Computed values

monoclinic (P21/c) HfO2 with Al on 6.25% of the cation sites and compensating vacancies on 1.56% of the O sites, with the dopants filling adjacent cation planes in turn, normal to the polar phase's b axis, stress-free, Hf30Al2O63 cell by DFT (LDA) (remark: not checked against measurements) -> mean optical dielectric constant 4.87
Ge, substitutional phosphorus complexed with substitutional phosphorus, most stable geometry for each charge state by DD-r²SCAN (remark: the pair may not be bound) -> (2+/1+) CTL above the VBM 0.07 eV, rate of change with pressure of ET − EV for the (+2/+1) level 8 meV/GPa, pressure derivative of the (+2/+1) level depth below the conduction-band minimum 40 meV/GPa